Calculated properties

We ran r2SCAN meta-GGA on La2Ni4Al5 in Fmmm, orthorhombic and found that its real part of the dielectric constant at a wavelength of 633 nm is 3.0 and its imaginary part of the dielectric function at 633 nm is 19.
We ran r2SCAN meta-GGA on Ir6ZnGa5 in Immm, orthorhombic and found that its real part of the dielectric constant at a wavelength of 633 nm is 3.3 and its imaginary part of the dielectric function at 633 nm is 17.
When SrCa2LaPt in P4/mmm, tetragonal is calculated with r2SCAN meta-GGA, the real part of the dielectric constant at a wavelength of 633 nm is -5.6 and the imaginary part of the dielectric function at 633 nm is 10.
We ran r2SCAN meta-GGA on Sc8Au2C3N3 in P-3m1, trigonal and found that its real part of the dielectric constant at a wavelength of 633 nm is -2.0 and its imaginary part of the dielectric function at 633 nm is 15.